Relaxed structures from a DFT study of interstitial H near the interface of HfO2 on GaN(0001)

They can include metastable forms and reference structures, such as a clean host or a free molecule. Learned potentials proposed many of the starting structures, and made any amorphous part.

A periodic cell (Ga75H5Hf36N75O73, charge +1), relaxed in HSE06:
264
Lattice="11.4785 0 0 -0.4415 11.47 0 0.3635 -0.1144 23.3649" pbc="T T T"
N 8.919 2.632 0.044
N 10.281 7.94 0.046
N 6.726 0.437 0.085
N 0.638 1.623 0.109
N 5.783 3.408 0.104
N 4.906 6.419 0.147
N 1.018 10.284 0.1
N 2.628 3.993 0.171
N 8.004 5.645 0.205
N 1.914 7.117 0.159
N 7.03 8.655 0.203
N 4.195 9.378 0.218
N 3.673 1.012 0.324
N 9.356 10.981 0.311
N 11.046 4.779 0.536
Ga 10.723 2.842 0.686
Ga 9.777 6.23 0.723
Ga 0.586 8.464 0.693
Ga 8.843 9.128 0.707
Ga 8.48 0.869 0.788
Ga 7.541 3.811 0.796
Ga 4.408 4.602 0.768
Ga 1.419 5.362 0.775
Ga 5.863 10.095 0.849
Ga 2.82 10.624 0.752
Ga 5.399 1.651 0.866
Ga 2.285 2.235 0.926
Ga 3.599 7.662 0.931
Ga 6.646 6.888 0.954
Ga -0.299 11.418 0.963
Ga 11.05 4.785 2.576
N 8.473 0.777 2.748
N 10.668 2.929 2.721
N 9.731 6.168 2.722
N 0.527 8.408 2.705
N 8.903 9.161 2.711
N 2.748 10.688 2.749
N 5.388 1.556 2.798
N 2.281 2.272 2.849
N 7.594 3.834 2.761
N 4.46 4.595 2.756
N 1.4 5.348 2.777
N 5.843 9.988 2.799
N 6.678 6.873 2.853
N 3.593 7.643 2.851
N -0.352 11.437 2.86
Ga 6.721 0.285 3.428
Ga 3.624 0.991 3.418
Ga 8.912 2.543 3.414
Ga 5.811 3.347 3.405
Ga 2.704 4.077 3.429
Ga 8.03 5.607 3.44
Ga 4.904 6.356 3.45
Ga 1.804 7.125 3.424
Ga 10.241 7.915 3.381
Ga 7.154 8.684 3.41
Ga 4.074 9.441 3.414
Ga 0.999 10.156 3.416
Ga 9.329 10.934 3.399
Ga 0.517 1.761 3.469
H 11.174 4.837 4.61
N 6.719 0.248 5.369
N 3.617 0.999 5.365
N 0.511 1.771 5.407
N 8.922 2.537 5.377
N 5.828 3.316 5.357
N 2.723 4.074 5.386
N 8.033 5.603 5.389
N 4.929 6.364 5.392
N 1.831 7.122 5.386
N 10.232 7.893 5.355
N 7.151 8.657 5.367
N 4.065 9.42 5.369
N 0.969 10.166 5.373
N 9.344 10.938 5.356
N 11.119 4.83 5.616
Ga 8.477 0.742 6.012
Ga 5.39 1.518 5.975
Ga 2.292 2.275 5.995
Ga 7.594 3.812 6.006
Ga 4.502 4.578 6.002
Ga 6.693 6.884 6.018
Ga 3.604 7.645 6.01
Ga 0.508 8.392 6.026
Ga 8.907 9.165 6.022
Ga 5.828 9.929 6.003
Ga 2.737 10.682 6
Ga 11.112 11.438 5.997
Ga 10.664 2.998 6.092
Ga 1.455 5.36 6.084
Ga 9.76 6.154 6.066
N 11.549 -0.018 7.95
N 5.4 1.493 7.912
N 2.291 2.268 7.937
N 4.505 4.571 7.942
N 2.73 10.672 7.944
N 8.482 0.724 7.964
N 10.681 3.038 8.045
N 7.602 3.798 7.954
N 1.407 5.336 8.026
N 9.782 6.11 8.01
N 6.689 6.875 7.976
N 3.593 7.627 7.97
N 0.497 8.38 7.982
N 8.905 9.158 7.981
N 5.819 9.909 7.95
Ga 3.634 0.995 8.532
Ga 5.821 3.273 8.536
Ga 6.707 0.211 8.582
Ga 0.549 1.74 8.612
Ga 8.896 2.498 8.601
Ga 2.752 4.04 8.568
Ga 8.006 5.593 8.601
Ga 4.919 6.355 8.604
Ga 1.837 7.131 8.63
Ga 7.139 8.66 8.642
Ga 4.061 9.408 8.597
Ga 0.953 10.18 8.562
Ga 9.365 10.928 8.64
Ga 11.107 4.848 8.659
Ga 10.206 7.891 8.662
N 6.715 0.186 10.525
N 3.656 0.993 10.451
N 5.822 3.248 10.459
N 2.778 4.022 10.497
N 7.983 5.575 10.543
N 0.943 10.184 10.493
N 0.575 1.751 10.583
N 8.896 2.472 10.567
N 4.888 6.345 10.569
N 1.808 7.111 10.605
N 10.195 7.876 10.614
N 7.124 8.664 10.596
N 4.043 9.405 10.552
N 9.386 10.927 10.604
N 11.114 4.849 10.663
Ga 5.41 1.479 11.136
Ga 2.386 2.248 11.121
Ga 10.679 3.019 11.069
Ga 7.552 3.774 11.058
Ga 4.537 4.519 11.13
Ga 1.482 5.268 11.138
Ga 0.477 8.44 11.124
Ga 2.715 10.704 11.066
Ga 11.588 -0.04 11.248
Ga 8.449 0.655 11.174
Ga 6.675 6.881 11.158
Ga 3.577 7.647 11.198
Ga 9.706 6.114 11.296
Ga 8.885 9.152 11.347
Ga 5.782 9.929 11.273
O 2.494 11 12.848
O 5.394 1.247 12.934
O 10.593 2.777 12.92
O 7.503 3.65 12.922
O 2.08 5.253 12.947
H 8.858 9.253 12.903
O 2.519 2.332 13.007
O 4.806 4.207 12.955
O 6.403 6.853 12.999
O 0.638 8.608 12.995
O 0.336 0.042 13.124
O 8.31 0.59 13.102
O 9.24 6.234 13.061
O 3.397 7.845 13.083
O 5.658 9.901 13.134
Hf 0.695 1.898 13.941
Hf 8.817 2.451 13.893
Hf 1.534 7.021 13.889
Hf 3.948 0.785 14.112
Hf 6.442 5.064 14.104
Hf 5.138 7.999 14.189
Hf 3.353 4.329 14.348
Hf 1.232 10.169 14.327
O 4.705 6.008 14.631
Hf 6.897 11.036 14.621
O 11.424 5.967 14.661
O 8.932 4.088 15.034
Hf 9.41 6.189 14.993
O 6.821 8.973 14.981
O 1.463 3.396 15.113
O 3.096 10.426 15.135
O 1.885 0.805 15.167
O 10.467 1.817 15.35
O 4.012 2.476 15.402
O 2.403 5.894 15.422
O 5.591 0.351 15.526
O 7.756 1.713 15.543
O 1.436 8.269 15.47
O 7.413 6.28 15.593
O 5.975 4.07 15.803
O -0.127 10.171 15.809
O 8.562 10.705 15.88
O 4.275 8.331 16.119
O 9.693 7.932 16.221
Hf 0.675 4.898 16.281
Hf 10.716 0.18 16.677
Hf 6.021 2.184 16.695
Hf 7.834 8.815 16.669
O 9.94 5.27 16.809
Hf 4.209 10.337 16.819
Hf 2.545 2.096 16.892
Hf 9.315 3.113 16.887
Hf 2.959 7.071 17.023
O 6.254 10.152 17.123
O 2.425 4.187 17.234
Hf 0.013 8.567 17.154
Hf 6.592 5.445 17.433
O 4.559 5.804 17.353
O 0.745 6.542 17.455
O 0.869 1.27 17.624
O 7.496 3.44 17.587
O 11.29 3.633 17.607
O 3.533 0.409 17.671
O 6.856 7.493 17.918
O 2.069 8.845 17.874
O 9.792 1.43 18.019
O 4.267 2.681 18.169
O 10.661 10.198 18.183
O 6.127 0.907 18.353
O 8.224 9.543 18.657
Hf 3.676 4.593 18.82
Hf 10.317 5.609 18.774
O 8.361 5.795 18.786
O 4.443 9.854 18.837
O 2.962 6.595 19.135
O 10.521 7.609 19.078
Hf 6.417 10.543 19.143
Hf 11.509 2.345 19.221
O 5.754 4.736 19.236
O 1.861 3.303 19.516
Hf 4.336 0.987 19.615
O 9.959 3.724 19.592
Hf 7.885 7.569 19.734
Hf 2.875 8.923 19.713
Hf 9.678 10.485 19.927
O 11.433 0.602 20.306
O 8.378 0.154 20.41
O 6.474 8.915 20.447
O 2.439 10.729 20.366
O 5.752 -0.017 20.742
O 5.476 2.415 20.757
O 1.406 7.948 20.853
O 9.09 8.723 20.944
O 3.811 4.684 20.983
O 9.979 5.912 21.042
O 2.827 1.549 21.131
Hf 6.02 4.344 21.139
O 4.047 7.973 21.1
O 7.834 3.365 21.213
O 6.832 6.424 21.161
Hf 10.894 7.809 21.233
O 11.201 9.864 21.187
O 11.468 2.909 21.376
O 1.19 5.257 21.384
Hf 2.686 6.461 21.442
Hf 7.086 1.294 21.481
Hf 1.468 -0.053 21.573
Hf 1.969 3.387 21.57
Hf 9.776 3.947 21.579
Hf 5.79 8.035 22.073
H 8.159 5.782 22.599
H 3.996 1.019 22.677
H 9.809 10.872 22.665

A periodic cell (Ga75H5Hf36N75O73, net moment 1 μB), relaxed in HSE06:
264
Lattice="11.4785 0 0 -0.4415 11.47 0 0.3635 -0.1144 23.3649" pbc="T T T"
N 6.72 0.427 0.085
N 8.948 2.604 0.074
N 5.77 3.38 0.07
N 2.565 3.981 0.114
N 10.976 4.727 0.144
N 4.891 6.391 0.121
N 1.836 7.029 0.146
N 10.251 7.883 0.09
N 0.995 10.256 0.115
N 0.576 1.588 0.176
N 6.999 8.64 0.209
N 4.165 9.349 0.219
N 8.007 5.643 0.26
N 9.33 10.933 0.332
N 3.666 0.981 0.363
Ga 4.369 4.575 0.717
Ga 0.555 8.433 0.701
Ga 8.818 9.084 0.724
Ga 8.484 0.851 0.788
Ga 10.736 2.91 0.803
Ga 7.541 3.792 0.762
Ga 1.258 5.265 0.801
Ga 9.833 6.118 0.809
Ga 5.84 10.082 0.845
Ga 2.797 10.6 0.766
Ga 5.39 1.63 0.868
Ga 2.247 2.204 0.896
Ga 6.632 6.864 0.945
Ga 3.554 7.612 0.894
Ga -0.335 11.389 0.987
N 7.552 3.815 2.728
N 4.438 4.581 2.718
N 0.516 8.399 2.706
N 8.881 9.145 2.725
N 8.469 0.771 2.755
N 5.377 1.543 2.801
N 2.272 2.26 2.831
N 10.693 2.991 2.765
N 1.352 5.321 2.764
N 9.78 6.128 2.756
N 6.666 6.859 2.85
N 3.577 7.624 2.82
N 5.827 9.981 2.799
N 2.731 10.67 2.76
N -0.373 11.416 2.884
Ga 6.713 0.279 3.427
Ga 3.61 0.981 3.406
Ga 8.904 2.55 3.4
Ga 5.788 3.339 3.387
Ga 2.692 4.064 3.401
Ga 11.073 4.803 3.402
Ga 8.025 5.587 3.42
Ga 4.888 6.338 3.427
Ga 1.795 7.108 3.398
Ga 10.226 7.907 3.377
Ga 7.131 8.67 3.41
Ga 4.058 9.422 3.403
Ga 0.984 10.142 3.424
Ga 9.309 10.92 3.411
Ga 0.509 1.747 3.459
H 9.335 4.304 4.314
N 5.806 3.315 5.346
N 6.7 0.242 5.371
N 3.603 0.994 5.358
N 0.499 1.764 5.401
N 8.896 2.514 5.392
N 2.71 4.068 5.363
N 11.108 4.826 5.393
N 7.999 5.61 5.396
N 4.906 6.36 5.375
N 1.814 7.119 5.364
N 10.216 7.889 5.352
N 7.13 8.656 5.369
N 4.046 9.41 5.362
N 0.954 10.162 5.38
N 9.326 10.927 5.367
Ga 8.459 0.726 6.02
Ga 5.372 1.517 5.968
Ga 2.277 2.273 5.98
Ga 10.664 3.041 6.04
Ga 7.569 3.808 6.002
Ga 4.478 4.577 5.99
Ga 1.392 5.34 6.014
Ga 9.781 6.115 6.016
Ga 6.667 6.886 6.013
Ga 3.58 7.635 5.997
Ga 0.493 8.386 6.015
Ga 8.892 9.151 6.02
Ga 5.806 9.926 5.999
Ga 2.722 10.68 5.995
Ga 11.094 11.439 5.995
N 11.535 -0.013 7.949
N 5.383 1.5 7.909
N 2.279 2.274 7.926
N 4.488 4.576 7.934
N 5.801 9.917 7.949
N 2.716 10.682 7.943
N 8.464 0.724 7.972
N 10.67 3.05 8.01
N 7.583 3.804 7.952
N 1.382 5.339 7.981
N 9.775 6.108 7.978
N 6.671 6.882 7.973
N 3.577 7.632 7.961
N 0.485 8.387 7.975
N 8.89 9.159 7.979
Ga 3.618 1.005 8.534
Ga 5.804 3.279 8.535
Ga 2.728 4.052 8.546
Ga 6.687 0.221 8.585
Ga 0.532 1.753 8.593
Ga 8.889 2.507 8.582
Ga 11.094 4.852 8.637
Ga 7.999 5.602 8.583
Ga 4.902 6.361 8.595
Ga 1.818 7.128 8.607
Ga 10.194 7.888 8.644
Ga 7.124 8.669 8.634
Ga 4.042 9.414 8.593
Ga 0.94 10.187 8.561
Ga 9.353 10.931 8.638
N 6.696 0.206 10.53
N 3.64 1.014 10.458
N 5.811 3.259 10.46
N 2.76 4.042 10.482
N 7.976 5.593 10.533
N 4.027 9.422 10.549
N 0.934 10.203 10.496
N 0.563 1.769 10.566
N 8.889 2.488 10.553
N 11.101 4.861 10.647
N 4.875 6.36 10.56
N 1.795 7.123 10.589
N 10.186 7.886 10.601
N 7.112 8.682 10.587
N 9.376 10.94 10.601
Ga 7.545 3.79 11.05
Ga 2.367 2.272 11.123
Ga 10.67 3.032 11.067
Ga 4.522 4.533 11.117
Ga 1.465 5.285 11.131
Ga 6.664 6.899 11.143
Ga 0.466 8.456 11.118
Ga 2.704 10.724 11.08
Ga 8.439 0.673 11.162
Ga 5.392 1.496 11.16
Ga 3.562 7.662 11.189
Ga 11.577 -0.015 11.25
Ga 9.699 6.127 11.294
Ga 8.876 9.164 11.338
Ga 5.768 9.944 11.266
O 10.592 2.794 12.916
O 7.51 3.686 12.919
O 4.793 4.229 12.943
O 2.053 5.277 12.943
H 8.853 9.254 12.893
O 2.499 11.034 12.863
O 5.361 1.278 12.961
O 2.496 2.398 13.017
O 6.403 6.897 12.984
O 0.632 8.635 12.99
O 0.331 0.09 13.12
O 8.303 0.616 13.085
O 9.263 6.25 13.068
O 3.39 7.871 13.073
O 5.642 9.926 13.125
Hf 8.811 2.474 13.894
Hf 1.534 7.056 13.89
Hf 0.692 1.939 13.98
Hf 6.429 5.102 14.084
Hf 3.913 0.833 14.166
Hf 5.138 8.043 14.181
Hf 3.336 4.351 14.334
Hf 1.224 10.211 14.332
O 4.699 6.04 14.611
Hf 6.874 11.093 14.613
O 11.439 5.999 14.686
O 8.985 4.103 15.044
Hf 9.429 6.196 15.004
O 6.809 9.017 14.982
O 1.871 0.817 15.146
O 1.478 3.424 15.192
O 3.076 10.468 15.168
O 10.457 1.843 15.356
O 2.414 5.923 15.42
O 5.565 0.392 15.545
O 7.738 1.714 15.496
O 3.969 2.538 15.45
O 1.447 8.295 15.472
O 7.432 6.297 15.556
O 6.019 4.096 15.775
O 11.322 10.173 15.795
O 8.535 10.745 15.866
O 4.283 8.389 16.105
O 9.685 7.952 16.222
Hf 0.696 4.96 16.324
Hf 10.716 0.191 16.672
Hf 6.015 2.23 16.695
Hf 7.837 8.879 16.66
Hf 9.375 3.152 16.892
O 9.979 5.276 16.853
Hf 4.188 10.395 16.856
Hf 2.526 2.223 17.04
Hf 2.98 7.133 17.001
O 6.227 10.171 17.144
Hf -0.003 8.595 17.167
O 4.653 5.871 17.313
O 2.433 4.355 17.352
Hf 6.678 5.468 17.41
O 0.843 1.222 17.545
O 0.734 6.607 17.497
O 7.543 3.459 17.568
O 11.375 3.622 17.611
O 3.548 0.526 17.709
O 6.914 7.509 17.887
O 2.062 8.904 17.861
O 9.805 1.452 18.029
O 4.424 2.832 18.1
O 10.627 10.21 18.182
O 6.117 0.928 18.346
O 8.195 9.585 18.67
Hf 3.827 4.739 18.797
O 8.41 5.807 18.821
Hf 10.376 5.633 18.856
O 4.416 9.86 18.852
O 3.067 6.723 19.069
O 10.45 7.658 19.112
Hf 11.527 2.272 19.191
O 5.866 4.851 19.239
Hf 6.377 10.575 19.167
O 2.123 2.753 19.325
Hf 4.342 1.155 19.613
O 10.074 3.733 19.641
Hf 7.899 7.599 19.71
Hf 2.854 8.925 19.716
Hf 9.648 10.486 19.946
O 11.409 0.57 20.302
O 8.363 0.175 20.43
O 6.433 8.92 20.435
O 2.339 10.704 20.373
O 5.722 0.07 20.739
O 5.557 2.51 20.687
O 1.363 5.125 20.776
O 1.357 7.898 20.854
O 3.907 4.708 20.952
O 9.04 8.745 20.983
Hf 6.156 4.413 21.148
O 10.067 5.91 21.064
O 4.002 7.927 21.129
O 6.883 6.467 21.177
O 11.155 9.876 21.247
O 2.958 1.486 21.317
O 11.67 2.854 21.289
O 7.934 3.422 21.274
Hf 10.843 7.84 21.29
Hf 2.136 3.347 21.433
Hf 2.641 6.443 21.438
Hf 7.1 1.348 21.497
Hf 1.442 -0.051 21.614
Hf 9.996 3.936 21.671
Hf 5.779 8.029 22.067
H 8.26 5.77 22.638
H 3.976 0.971 22.712
H 9.801 10.817 22.688

A periodic cell (Ga75H5Hf36N75O73, charge -1), relaxed in HSE06:
264
Lattice="11.4785 0 0 -0.4415 11.47 0 0.3635 -0.1144 23.3649" pbc="T T T"
N 8.937 2.602 0.032
N 5.749 3.379 0.029
N 6.724 0.43 0.094
N 0.593 1.577 0.126
N 2.548 3.986 0.117
N 10.966 4.728 0.11
N 4.892 6.392 0.129
N 10.254 7.903 0.074
N 0.999 10.254 0.114
N 8.004 5.643 0.226
N 1.834 7.022 0.168
N 7.003 8.638 0.217
N 4.168 9.346 0.229
N 9.326 10.947 0.337
N 3.664 0.978 0.356
Ga 7.524 3.793 0.737
Ga 4.359 4.574 0.722
Ga 0.555 8.435 0.712
Ga 8.821 9.096 0.735
Ga 8.483 0.871 0.82
Ga 10.736 2.899 0.771
Ga 1.232 5.257 0.833
Ga 9.83 6.131 0.789
Ga 2.797 10.598 0.774
Ga 5.387 1.631 0.867
Ga 2.246 2.202 0.897
Ga 3.554 7.607 0.917
Ga 5.846 10.085 0.861
Ga 6.648 6.853 0.97
Ga -0.333 11.392 0.983
N 10.732 2.948 2.699
N 7.489 3.802 2.666
N 4.414 4.582 2.716
N 9.788 6.189 2.702
N 0.525 8.404 2.71
N 8.879 9.171 2.729
N 8.476 0.814 2.776
N 5.37 1.534 2.798
N 2.281 2.253 2.828
N 1.307 5.309 2.787
N 3.576 7.617 2.836
N 5.833 9.982 2.809
N 2.735 10.667 2.764
N 6.688 6.838 2.868
N -0.365 11.408 2.878
Ga 6.729 0.292 3.431
Ga 3.613 0.978 3.409
Ga 0.514 1.742 3.447
Ga 8.927 2.658 3.433
Ga 5.772 3.337 3.374
Ga 2.665 4.069 3.404
Ga 10.964 4.774 3.436
Ga 8.099 5.512 3.449
Ga 4.905 6.332 3.432
Ga 1.782 7.089 3.404
Ga 10.225 7.923 3.366
Ga 7.138 8.654 3.416
Ga 4.063 9.419 3.41
Ga 0.988 10.14 3.428
Ga 9.303 10.949 3.414
H 9.332 4.304 4.078
N 5.812 3.315 5.341
N 10.216 7.884 5.349
N 6.697 0.24 5.377
N 3.603 0.994 5.364
N 0.497 1.767 5.396
N 8.891 2.483 5.431
N 2.716 4.067 5.369
N 11.136 4.832 5.432
N 7.981 5.628 5.43
N 4.903 6.361 5.383
N 1.816 7.12 5.372
N 7.127 8.66 5.377
N 4.045 9.41 5.37
N 0.954 10.163 5.386
N 9.327 10.921 5.374
Ga 11.533 -0.026 5.993
Ga 8.459 0.721 6.031
Ga 5.377 1.521 5.966
Ga 2.273 2.275 5.977
Ga 10.651 3.052 6.032
Ga 7.59 3.811 5.993
Ga 4.484 4.574 5.987
Ga 1.397 5.34 6.024
Ga 9.778 6.096 6.008
Ga 6.666 6.887 6.021
Ga 3.579 7.634 5.998
Ga 0.489 8.381 6.014
Ga 8.894 9.145 6.018
Ga 5.806 9.928 6
Ga 2.722 10.68 5.997
N 5.383 1.5 7.913
N 2.279 2.273 7.929
N 4.491 4.575 7.938
N 2.716 10.681 7.948
N 11.535 -0.013 7.953
N 8.462 0.714 7.991
N 10.671 3.048 8.02
N 7.583 3.802 7.959
N 1.391 5.34 8
N 9.775 6.107 7.985
N 6.666 6.887 7.99
N 3.576 7.632 7.968
N 0.484 8.386 7.981
N 8.891 9.156 7.985
N 5.799 9.917 7.956
Ga 3.618 1.005 8.533
Ga 5.808 3.279 8.535
Ga 2.732 4.05 8.548
Ga 6.685 0.219 8.59
Ga 0.531 1.754 8.592
Ga 8.889 2.504 8.577
Ga 11.096 4.851 8.633
Ga 7.999 5.601 8.58
Ga 4.901 6.36 8.598
Ga 1.818 7.128 8.612
Ga 10.193 7.883 8.646
Ga 7.123 8.67 8.638
Ga 4.043 9.413 8.595
Ga 0.939 10.186 8.561
Ga 9.353 10.926 8.642
N 6.694 0.205 10.539
N 3.64 1.01 10.46
N 5.811 3.258 10.465
N 2.763 4.038 10.488
N 7.975 5.592 10.538
N 0.934 10.201 10.499
N 0.564 1.767 10.571
N 8.888 2.485 10.558
N 4.873 6.358 10.569
N 1.795 7.124 10.599
N 10.185 7.885 10.609
N 7.112 8.684 10.595
N 4.027 9.42 10.555
N 9.377 10.938 10.61
N 11.102 4.861 10.655
Ga 7.547 3.788 11.05
Ga 2.368 2.269 11.123
Ga 10.67 3.031 11.065
Ga 4.523 4.531 11.122
Ga 1.466 5.283 11.132
Ga 6.664 6.898 11.143
Ga 0.465 8.454 11.122
Ga 2.704 10.722 11.083
Ga 8.438 0.672 11.165
Ga 5.391 1.496 11.162
Ga 3.563 7.661 11.193
Ga 11.578 -0.017 11.251
Ga 9.699 6.124 11.299
Ga 8.876 9.163 11.344
Ga 5.768 9.944 11.273
O 10.591 2.793 12.918
O 7.512 3.684 12.923
O 4.797 4.231 12.949
O 2.062 5.275 12.946
H 8.854 9.253 12.9
O 2.503 11.027 12.869
O 5.355 1.282 12.965
O 2.502 2.387 13.018
O 6.405 6.898 12.988
O 0.631 8.634 12.996
O 0.332 0.085 13.122
O 8.3 0.614 13.094
O 9.259 6.246 13.076
O 3.392 7.873 13.079
O 5.642 9.927 13.134
Hf 8.812 2.472 13.898
Hf 1.537 7.053 13.89
Hf 0.693 1.937 13.977
Hf 6.435 5.104 14.086
Hf 3.91 0.834 14.17
Hf 5.139 8.044 14.186
Hf 3.343 4.35 14.343
Hf 1.226 10.206 14.339
O 4.705 6.043 14.615
Hf 6.877 11.089 14.626
O 11.441 5.997 14.685
Hf 9.432 6.192 15.012
O 6.812 9.012 14.988
O 1.864 0.813 15.149
O 8.984 4.102 15.05
O 1.485 3.425 15.179
O 3.075 10.472 15.179
O 10.457 1.837 15.352
O 2.418 5.922 15.418
O 5.565 0.396 15.547
O 7.741 1.717 15.507
O 3.966 2.535 15.461
O 1.456 8.29 15.475
O 7.435 6.296 15.566
O 6.015 4.095 15.773
O 11.321 10.162 15.797
O 8.537 10.738 15.869
O 4.284 8.393 16.11
O 9.684 7.944 16.233
Hf 0.699 4.95 16.32
Hf 10.722 0.188 16.67
Hf 6.01 2.233 16.7
Hf 7.835 8.872 16.669
Hf 9.373 3.148 16.898
O 9.993 5.267 16.858
Hf 4.192 10.399 16.864
Hf 2.978 7.133 17.001
Hf 2.519 2.222 17.057
O 6.231 10.175 17.144
Hf 0 8.591 17.184
O 2.437 4.356 17.346
O 4.647 5.865 17.309
Hf 6.667 5.472 17.417
O 0.74 6.598 17.491
O 0.849 1.193 17.554
O 7.537 3.468 17.574
O 11.391 3.575 17.564
O 3.551 0.527 17.719
O 6.889 7.517 17.895
O 2.056 8.902 17.873
O 9.798 1.445 18.026
O 4.42 2.833 18.11
O 10.618 10.213 18.179
O 6.121 0.924 18.341
O 8.188 9.582 18.676
Hf 3.82 4.742 18.807
O 8.415 5.841 18.808
Hf 10.379 5.666 18.853
O 4.421 9.854 18.855
O 3.071 6.726 19.063
O 10.51 7.685 19.096
Hf 11.522 2.274 19.185
O 5.858 4.863 19.246
Hf 6.378 10.578 19.176
O 2.098 2.77 19.315
Hf 4.353 1.153 19.625
O 10.083 3.757 19.61
Hf 7.868 7.606 19.728
Hf 2.862 8.912 19.729
Hf 9.652 10.489 19.946
O 11.418 0.569 20.296
O 8.37 0.178 20.433
O 2.363 10.693 20.396
O 6.423 8.93 20.458
O 5.735 0.075 20.745
O 5.572 2.507 20.674
O 1.375 5.129 20.784
O 1.374 7.893 20.877
O 3.906 4.698 20.961
O 10.067 5.929 21.039
O 9.046 8.739 20.967
O 4.008 7.908 21.135
Hf 6.144 4.41 21.165
O 6.874 6.467 21.181
O 11.159 9.881 21.243
O 2.965 1.5 21.292
O 11.648 2.859 21.271
O 7.932 3.434 21.252
Hf 10.855 7.849 21.294
Hf 7.116 1.359 21.51
Hf 2.113 3.346 21.45
Hf 2.65 6.436 21.479
Hf 1.449 -0.052 21.62
Hf 9.988 3.949 21.663
Hf 5.776 8.029 22.101
H 8.24 5.788 22.611
H 3.978 0.967 22.705
H 9.78 10.848 22.692
